First-principles data

crystal & theory & remark & activation barrier from the adsorbed reactant [eV] \\
\hline
the reaction Ru(cyclo[CCHCHCHCH])(Cp)* → Ru(Cp)* + cyclo[CCHCHCHCH]* on Ru(10-15) & r2SCAN+rVV10//rev-vdW-DF2 & the same calculation in rev-vdW-DF2 missed its lab check & 0.67 \\
elementary step SiH$_2$Cl* + * → SiHCl* + H* on Mo(321) & r2SCAN+rVV10//rev-vdW-DF2 & the same calculation in rev-vdW-DF2 missed its lab check & 0.12 \\
elementary step CH$_2$CHCHC* + * → CHCHCHC* + H* on Rh(111) & rev-vdW-DF2 & this method missed its lab check & 0.61 \\